Simulation summary

gaseous CuF(hfac), name: fluoro(hexafluoroacetylacetonato)copper by ωB97X-D3(BJ) => Hirshfeld charge on the Cu atom 0.72 e, Hirshfeld charge on the lone F on the central Cu -0.42 e, Hirshfeld charge on the hexafluoroacetylacetonato ligand -0.31 e, Hirshfeld spin population on the Cu atom 0.74, Hirshfeld spin population on the lone F on the central Cu 0.11, Hirshfeld spin population on the hexafluoroacetylacetonato ligand 0.15